First-principles data

compound; space group; case; method; lattice constant a [Å]; lattice constant c [Å]; mean distance from the doped site to its 6 nearest neighbours [Å]; change in volume per atom [%]
Ti5Se4; I4/m, no. 87; substitutional Cl impurity at the Se site, 1 of 12 replaced; r²SCAN; 9.667; 3.474; 2.585; -0.929